lead germanide (PbGe4) (I-4m2) by DFT-PBEsol (remark: doubtful) -> density of states within about 0.2 eV of the Fermi level 0.121 states/eV per atom